When a surface Si atom (bonded to 5 O; 2.0 Å below the adsorbate-free surface's top heavy atom) beside reacted CO2 (inserted into a surface Si-O bond) on dried amorphous SiO2, with strained, exposed Si and 1.4 free OH per nm² (coverage 0.69 per nm²) is calculated with r²SCAN ΔSCF on r²SCAN+rVV10 geometries (remark: its lab check passed, but had no case like this; one small patch, and a learned potential made the glass; the surface is metastable, as it has a lower form; other products may be lower), the BE(Si 2p3/2) relative to E_vac of the surface prior to adsorption (single-line experimental calibration) is 109.55 eV, the Si 2p3/2 chemical shift referenced to the substrate's own Si 2p3/2 line is 0.74 eV, the initial-state component of the Si 2p3/2 binding energy shift with respect to the substrate line is 0.92 eV and the screening component of the substrate-referenced silicon 2p3/2 binding-energy shift is -0.18 eV.
When an Al atom (bonded to 2 C and Cl, and to O of the surface) of intact adsorbed AlMe2Cl on hydroxylated MgO(111), with 13.1 bridging OH per nm² (coverage 1.09 per nm²) is calculated with PBEsol ΔSCF on r²SCAN+rVV10 geometries (remark: its lab check passed, but had no case like this; its calibration, in a metal, may not carry over), the BE(Al 2p3/2) relative to E_vac of the surface prior to adsorption (single-line experimental calibration) is 76.39 eV.
When TaCl5 adsorbed on amorphous Si3N4 with surface densities of 4.3 NH2 and 4.3 NH per nm² (in-plane cell area 1.16 nm²) is calculated with transition-state theory on ωB97M-V//r²SCAN+rVV10 (remark: not checked against measurements; includes a surface proton's move; one patch of a glass that a learned potential made; the slab has a lower form), the activation energy for molecular desorption from the Arrhenius equation at 250 °C is 2.01 eV, the log10 of the molecular desorption rate constant in s⁻¹ at 150 °C is -5.5, the log10 of the molecular desorption rate constant in s⁻¹ at 250 °C is -0.9, the log10 of the molecular desorption rate constant in s⁻¹ at 350 °C is 2.2 and the log10 of the molecular desorption rate constant in s⁻¹ at 450 °C is 4.4.
We ran r²SCAN on r²SCAN+rVV10 geometries on an N atom (bonded to H, C and N, and to Ru of the surface) of intact adsorbed 1,2,4-triazole on bare Ru(0001) (coverage 0.99 per nm²) and found that its initial-state Bader charge of N (no core hole) is -0.83 e, its final-state Bader charge of N, including the core-hole charge is -0.94 e and its change in adsorbate Bader electron population from the ground state to the core-hole state (overestimates electron transfer) is 0.75.
We ran r²SCAN on r²SCAN+rVV10 geometries on a freestanding (100)-oriented tetragonal Hf0.5Zr0.5O2 (P42/nmc) thin film with a thickness of 8 cation layers (indices for lattice parameters 3.6, 3.6 and 5.2 Å, cation planes alternately Hf and Zr, ε_biaxial = -3%, pristine surfaces) (remark: not checked against measurements) and found that its energy of the corresponding bulk at the same strain with respect to unstrained monoclinic (P21/c) bulk is 143.6 meV per cation.
We ran r2SCAN on Fd-3m Ge_(1−x)Si_x with x = 0.781% (3.4×10²⁰ substitutional Si atoms per cm³) (regular array of uncharged dopant atoms, r2SCAN-optimized cell of the undoped host, site point group -43m) (remark: not checked against measurements) and found that its mean radius R1 of the first coordination shell of Si is 2.419 angstrom, its Si displacement from the substitutional site is 0.00 angstrom and its mean bond distance between the atom to be replaced and its first neighbours in the perfect host crystal is 2.458 angstrom.
We ran HSE06 on a Hf interstitial in monoclinic hafnium oxide (M_tot = 0 μ_B at q = +2, M_tot = 1 μ_B at q = +1) (remark: a lower electronic state was found; such values missed their lab check) and found that its reorganisation energy λ for q = +2, starting at the q = +1 equilibrium geometry is 0.80 eV, its electron–phonon coupling strength (Huang–Rhys factor) in charge state +2, from the geometry of charge state +1 is 23, its effective mode energy in charge state +2, one-dimensional +2/+1 configuration coordinate is 27 meV, its reorganisation energy λ for q = +1, starting at the q = +2 equilibrium geometry is 0.78 eV, its electron–phonon coupling strength (Huang–Rhys factor) in charge state +1, from the geometry of charge state +2 is 22 and its effective mode energy in charge state +1, one-dimensional +2/+1 configuration coordinate is 27 meV.
When the aqueous ZrF3-OZr(OH)3 + H3PO4 reaction (Zr–O cleavage, ZrO2 cluster model) (3 further explicit waters, etchant at 1 mol/L, a second alternative to the lowest path found, a path on which the metal first binds the new group) is calculated with LC-ωPBE-D3(BJ)/SMD//B3LYP-D4 (remark: this method missed its lab check; the metal has fewer neighbors than in many solids, so may react far more easily than its film; the metal may hold too few waters; ωB97M-V's barriers on metals are below measured ones; forms with a further bridge, which can be much lower, were left out), the Gibbs free energy barrier at 25 °C (largest rise from the reactants or any preceding minimum) is 62.3 kJ mol⁻¹.
When a surface Ta atom (bonded to 5 N, and to 2 C of the adsorbate; 0.6 Å below the adsorbate-free surface's top heavy atom; one of 2 alike) beside intact adsorbed pyridine on clean c-TaN(100) with a distorted structure (0.65 nm⁻² coverage) is calculated with RPBE ΔSCF on r²SCAN+rVV10 geometries (remark: its lab check passed, but had no case like this; the thin slab distorts; the surface is metastable, as it has a lower form; the slab is probably too thin, so it may be 0.4 eV off; its calibration, in a metal, may not carry over), the Fermi-referenced Ta 4f7/2 XPS binding energy calibrated to a single measured peak is 23.77 eV.
We ran RPBE on r²SCAN geometries on the recoil ejection of F from the surface of Cl-terminated Si(100)-(2×1) (initially one Cl per dimer atom) with 6.8 Cl atoms per nm² replaced by F (PKA: outermost F with 1 F–Si bond to the surface, direction: outward normal, cell: 1.18 nm², temperature: 0 K) (remark: the same calculation in r2SCAN missed its lab check on differences between elements' cohesive energies) and found that its unrelaxed binding energy of F (cost of removal as a neutral atom, all atoms fixed) is 5.50 eV.
When bis(diethylamino)silane adsorbed on a full inhibitor layer of (dimethylamino)trimethylsilane (bound by SiMe3(NMe2) → SiC5H14N* + ½ H2; 2.0 per nm²) on clean Mo(110) surface (A = 1.54 nm², P = 10 Pa) is calculated with transition-state theory on rev-vdW-DF2//r²SCAN+rVV10 (remark: not checked against measurements; with estimated vibrations), the log10 θeq of the intact molecule at 250 °C, neglecting reactions is -10.8.
We ran RPBE + dilute-defect thermodynamics on a Si vacancy in trinickel silicide (Ni3Si) (space group Pm-3m, #221) (remark: not checked against measurements; it's magnetic in only some functionals) and found that its low-temperature effective formation energy at exact stoichiometry is 1.88 eV.